Formula  Symmetry  Functional  Enthalpy of formation [eV per atom]
perovskite NiLaO₃  #167  r2SCAN  -2.54